Pb2AlTaO6 (Fm-3m) by PBEsol => orientationally averaged effective hole mass (harmonic average) 0.430 m0, Voigt–Reuss–Hill shear modulus 97.83 GPa, isotropic Young's modulus in the Voigt–Reuss–Hill (VRH) scheme 250.2 GPa, elastic constant C11 297.8 GPa, elastic constant C12 133.8 GPa
Pb5SSe3Te (I4mm) by r2SCAN => orientationally averaged effective hole mass (harmonic average) 0.264 m0
Ru2FeAl (Fm-3m), spins up-up-down-down by LDA => net spin moment 0.00 Bohr magnetons per atom
PbCdSn4S6 (P2/m), at 8 GPa by HSE06 => calculated bandgap energy 0.00 eV
BeHg4S5 (R3m) by PET-OMat-S (machine-learned potential) => compression modulus 53 GPa
Sn3Si3P8 (Pm) by TASK => calculated bandgap energy 0.00 eV
Rb2CdTiO4 (I-4), on the lattice of K2CdTiO4 by HSE06 (remark: doubtful: it relaxed to a cell whose proportions differ from the given one's by over 8%) => calculated lowest direct band-gap energy E_dir 4.949 eV, Voigt–Reuss–Hill shear modulus 10.86 GPa, isotropic Young's modulus in the Voigt–Reuss–Hill (VRH) scheme 30.69 GPa, elastic constant C11 117.3 GPa, elastic constant C12 60.78 GPa, elastic constant C13 64.75 GPa
HfCo8 (I4/mmm), spins ferromagnetic by TM => electronic density of states near the Fermi level (within about 0.4 eV) 0.994 states/eV per atom, spin polarization near the Fermi level -65.95 %, highest spin moment of any atom 1.510 μ_B